According to PBE, monoclinic TiGeSi(001) in C2/c, No. 15 (d_slab = 6.5 Å) has a specific surface energy of 1.68 J m-2.
At the HSE06+D3(BJ) level, a neutral P vacancy (site 1 of 4) in Al5P4As in R3m (30-atom cell) (remark: doubtful) shows a calculated width of the largest electronic gap close to EF of 0.649 eV and a total spin moment per cell of 1 Bohr magnetons.